When Ni₇ZnAs₂ (space group I4/mmm) is calculated with r²SCAN, for the best-conducting or the mean polarisation (remark: above a zero of ε1 at 5.10 eV that is too damped to count), the energy of the lowest plasmon for the best-conducting or the mean polarisation is 17.08 eV.